Calculations on the reaction CoCp2 → Co(C5H5)* + C5H5* (dissociative adsorption) on uncovered Al(111) surface (surface supercell of 1.10 nm²) with rev-vdW-DF2//r2SCAN+rVV10 (remark: r2SCAN+rVV10 missed its lab check on barriers; a higher saddle may lie on the way; the saddle covers only a later part of the step; the saddle covers only part of the step) yield an Ea,rev of 1.84 eV. With rev-vdW-DF2//r2SCAN+rVV10, we obtain for the etch step *ReO3 + *Cl → ReO3Cl(g) (the Re is an adatom, and takes Cl from the terrace) on Re(0001) with a terrace Cl density of 5.7 per nm² (cell area 1.05 nm²) (remark: not checked against measurements; a higher saddle may lie on the way; its electronic state is in doubt) a barrier for the reverse step, starting from the adsorbed products of 0.53 eV. With RPBE, we obtain for an intact Al–O bond close to the Al2O3/Si(001) interface (1.8 Å into the amorphous Al2O3 from interface 1, the upper (001) face of Si against Al2O3, total charge 0, reaction: Al-O + H2O → Al-OH + H-O) (remark: one path at one site in one model; an end point may not be fully relaxed; more than one step, with one saddle converged; not checked against measurements) an Ea,rev of 0.81 eV. Calculations on the etch step *NH2 + *NH → *N + NH3(g) (NH3 forming from NH2 and a neighbouring NH; once the site has reacted with 3 HCl) on bare cubic TaN(100), distorted (1.54 nm² cell) with rev-vdW-DF2//r2SCAN+rVV10 (remark: not checked against measurements; a higher saddle may lie on the way; its electronic state is in doubt; other bonds change too; the ideal slab's distortion is peculiar to this cell; the initial surface may have a lower form; the reference surface relaxed to a lower form; the saddle covers only a later part of the step; the saddle covers only part of the step) yield a barrier for the reverse step, starting from the adsorbed products of 1.44 eV. Calculations on the etch step *AsH2 + *AsH → *As + AsH3(g) (AsH3 forming from AsH2 and a neighbouring AsH; once the site has reacted with 3 HCl) on bare GaAs(110) (1.35 nm² cell) with RPBE//r2SCAN+rVV10 (remark: not checked against measurements; the initial surface may have a lower form; the product's form varies between like surfaces) yield a ΔE‡_rev (adsorbed products → TS) of 0.54 eV. Calculations on the etch step *InCl + HCl(g) → *InCl-Cl + H (on 1 As) (HCl splitting its H-Cl bond; once the site has reacted with 1 HCl) on pristine In0.5Ga0.5As(110) (in-plane cell area of 1.46 nm²) with r2SCAN+rVV10 (remark: not checked against measurements; a higher saddle may lie on the way; other bonds change too; the alloy is an ordered stand-in; the product isn't quite the equation's; the saddle covers only a later part of the step; the saddle covers only part of the step) yield an Ea,rev of 0.62 eV. Calculations on the etch step *Ga + *NH2 + HCl(g) + H2O(g) → *Ga-Cl + H2O(g) + NH3(g) (HCl turning NH2 into NH3, with H2O as the proton's relay) on GaN(10-10) with each topmost Ga capped by one NH2 and each topmost N by one H (in-plane cell area of 0.99 nm²) with HSE06-D3(BJ)//r2SCAN+rVV10 (remark: not checked against measurements; a higher saddle may lie on the way; a lower path may exist; the saddle covers only a later part of the step; the saddle covers only part of the step) yield a ΔE‡_rev (adsorbed products → TS) of 1.06 eV. Calculations on the etch step (*Ge)(*GeH)2Ge(OH) + H2O(g) + NH3(g) → (*GeH)2Ge(OH)2 + *GeH + NH3(g) (H2O breaking the Ge-Ge back bond, with NH3 as the proton's relay) on Ge(110), with one H on each top Ge atom (1.36 nm² cell) with RPBE//r2SCAN+rVV10 (remark: r2SCAN+rVV10 missed its lab check on barriers; a higher saddle may lie on the way; the saddle covers only a later part of the step; the saddle covers only part of the step) yield a ΔE‡_rev (adsorbed products → TS) of 1.18 eV. Calculations on a near-interface Ga dangling bond with three N back-bonds at Si3N4 on both polar faces of Al0.25Ga0.75N (0.6 Å into the Al0.25Ga0.75N from interface 1, the metal face, (0001), of Al0.25Ga0.75N against Si3N4, total charge 0, reaction: Ga-H → bare Ga + H on a nearby anion) with HSE06 hybrid DFT (remark: one path at one site in one model; a route with other bond changes is lower; the products have a lower arrangement; not checked against measurements) yield an Ea,rev of 0.94 eV. With rev-vdW-DF2//r2SCAN+rVV10, we obtain for the etch step (*N)2SiF2 + Cl(g) → (*N)SiClF2 + *N• (Cl• breaking the Si-N back bond, from the Si side; once the site has reacted with 1 HF) on amorphous Si3N4 with 4.3 F and 4.3 NH per nm² (initial bond lengths at one Si site: Si–F 1.58 and 1.58 Å, Si–N 1.73 and 1.74 Å, cell area 1.16 nm²) (remark: r2SCAN+rVV10 missed its lab check on barriers; a barrierless path may exist; a higher saddle may lie on the way; a lower path may exist; any barrier to the etchant's arrival is left out; its edge-sharing tetrahedra may be unusually reactive; one patch of a glass that a learned potential made; one site of one small amorphous model; semilocal DFT tends to lower or remove radicals' barriers; the product is barely a minimum; the saddle covers only a later part of the step; the saddle covers only part of the step; the surface is metastable, as it has a lower form) a reverse reaction barrier of -0.01 eV. With rev-vdW-DF2//r2SCAN+rVV10, we obtain for the reaction O-H* + O-AlMe2* → (O)2AlMe* + CH4 (later ligand exchange; following O-H* + AlMe3 → O-AlMe2* + CH4; the grafted Al is bonded to two O and one OH of the surface) on hydroxylated monoclinic HfO2(001), with 7.6 bridging OH per nm² (1.06 nm² cell) (remark: r2SCAN+rVV10 missed its lab check on barriers; other bonds change too) a ΔE‡_rev (adsorbed products → TS) of 1.78 eV. With HISS, we obtain for a silicon dangling bond back-bonded to three oxygen atoms near the interface of SiO2 with Si(110) (4.3 Å into the amorphous SiO2 from interface 2, total charge 0, reaction: Si• + NH3 → Si-NH2 + H) (remark: one path at one site in one model; the bonds that change differ from those named; an end point may not be fully relaxed; not checked against measurements) an Ea,rev of 0.53 eV. Calculations on the etch step CF3I(g) → CF2 (on 1 Al) + F (on 1 Al) + I (on 1 Al), where the CF2 is held only through its F, with no bond from its C to the surface (CF3I breaking its C-I bond) on pristine AlN(10-10) (in-plane cell area of 0.93 nm²) with RPBE//r2SCAN+rVV10 (remark: not checked against measurements; a far lower form of the product probably exists) yield an Ea,rev of 0.73 eV. With HSE06 hybrid DFT, we obtain for an O dangling bond (backed by one Ge) near the interface of GeO2 on Ge(110) (1.8 Å into the amorphous GeO2 from interface 1, total charge 0, reaction: O-H → bare O + H in a nearby bond) (remark: one path at one site in one model; the atom ends bonded to another, not bare; not checked against measurements) an Ea,rev of 0.87 eV and a ΔE_rxn of 2.20 eV. Calculations on the etch step *In + *OH + HCl(g) → *In-Cl + H2O(g) (HCl turning OH into H2O, with its Cl going to In; once the site has reacted with 1 HCl) on bare amorphous InGaZnO4 surface (cell area 1.16 nm²) with r2SCAN+rVV10 (remark: not checked against measurements; one patch of a glass that a learned potential made; other bonds change too; the path doesn't form the gaseous product; the reference surface relaxed to a lower form) yield a barrier for the reverse step, starting from the adsorbed products of 1.15 eV. With HSE06-D3(BJ)//r2SCAN+rVV10, we obtain for the etch step *Al + *OH + HBr(g) → *Al-Br + H2O(g) (HBr turning OH into H2O) on hydroxylated α-Al2O3(0001), with 5.1 terminal OH and 5.1 bridging OH per nm² (1.37 nm² cell) (remark: not checked against measurements; a barrierless path may exist; a higher saddle may lie on the way; other bonds change too; the saddle covers only a later part of the step; the saddle covers only part of the step) a ΔE‡_rev (adsorbed products → TS) of 0.12 eV. With HISS, we obtain for a Ge_2Si≡Ge• centre near the interface of SiO2 on relaxed Si0.25Ge0.75(001) (0.5 Å into the Si0.25Ge0.75 from interface 2, total charge 0, reaction: Ge• + HCl → Ge-Cl + H) (remark: one path at one site in one model; the released atom ends up bonded, not free; an end point may not be fully relaxed; more than one step, with one saddle converged; not checked against measurements) an Ea,rev of 1.32 eV. Calculations on an O vacancy near the interface between monoclinic HfO2(001) and amorphous SiO2, HfO2 on top (6.0 Å into the amorphous SiO2 from interface 1, total charge 0, reaction: Si-Si + HCl → Si-Cl + H-Si) with r2SCAN+rVV10 (remark: one path at one site in one model; not checked against measurements) yield an Ea,rev of 1.93 eV. With rev-vdW-DF2//r2SCAN+rVV10, we obtain for the reaction O-Zr(NMe2)3* + N2H4 → O-Zr(NMe2)2(NHNH2)* + HNMe2 (co-reactant's ligand exchange; following O-H* + Zr(NMe2)4 → O-Zr(NMe2)3* + HNMe2; the grafted Zr is bonded to one O and one OH of the surface) on α-cristobalite SiO2(101) surface with 4.9 single silanol groups/nm² (simulation cell of area 1.63 nm²) (remark: r2SCAN+rVV10 missed its lab check on barriers; a barrierless path may exist; other bonds change too; the starting surface has a lower form) a ΔE‡_rev (adsorbed products → TS) of 0.77 eV. Calculations on threefold-coordinated Si with back bonds to one Ge, one O and one Si near the interface of HfO2/SiO2 on Si-strained Si0.5Ge0.5(001) (0.7 Å into the Si0.5Ge0.5 from interface 1, the upper (001) face of Si0.5Ge0.5 against SiO2, total charge 0, reaction: Si• + NH3 → Si-NH2 + H) with LC-ωPBE (remark: one path at one site in one model; the released atom ends up bonded, not free; more than one step, with one saddle converged; not checked against measurements) yield an Ea,rev of 1.61 eV. Calculations on a Si dangling-bond defect (nearest neighbors: two O, one Si) near the Si0.75Ge0.25(110)/SiO2 interface with the Si0.75Ge0.25 epitaxially strained to Si (1.4 Å into the amorphous SiO2 from interface 1, total charge 0, reaction: Si-H + HCl → Si-Cl + H2) with RPBE (remark: one path at one site in one model; the products have a lower arrangement; not checked against measurements) yield an Ea,rev of 1.54 eV and a ΔE_rxn of -0.28 eV. Calculations on an O dangling bond (backed by one Si) near the interface of SiO2 on Si0.5Ge0.5(001) strained to Si (5.3 Å into the amorphous SiO2 from interface 1, total charge 0, reaction: O-H + H′2 → O-H′ + HH′) with r2SCAN+rVV10 (remark: one path at one site in one model; the products have a lower arrangement; the same calculation in HSE06 missed its lab check) yield an Ea,rev of 2.80 eV. With r2SCAN+rVV10, we obtain for the etch step *Zr + *OH + HBr(g) → *Zr-Br + H2O(g) (HBr turning OH into H2O; once the site has reacted with 1 HBr) on bare monoclinic ZrO2(001) (1.07 nm² cell) (remark: not checked against measurements; a lower path may exist; other bonds change too; the barrier may be largely the molecule's release from another site; the path doesn't form the gaseous product; the surface is metastable, as it has a lower form) a ΔE‡_rev (adsorbed products → TS) of 1.68 eV and a maximum energy increase from any state to any later state along the reaction path, counting desorption of 1.36 eV. Calculations on the etch step *Y + *OH + HF(g) + HF(g) → *Y-F + HF(g) + H2O(g) (HF turning OH into H2O, with a second HF as the proton's relay) on hydroxylated bixbyite Y2O3(111), with 3.1 bridging OH per nm² (cell area 1.94 nm²) with HSE06-D3(BJ)//r2SCAN+rVV10 (remark: not checked against measurements; a barrierless path may exist; a higher saddle may lie on the way; the product is barely a minimum; the saddle covers only a later part of the step; the saddle covers only part of the step; the saddle may be that of another motion) yield a barrier for the reverse step, starting from the adsorbed products of 0.02 eV.